Crystal; Space group; Functional; K0 [GPa]
hexagonal CdKP; No. 194; DFT (r2SCAN); 33
cubic Al₃Co₄Zn; No. 229; DFT (r2SCAN); 196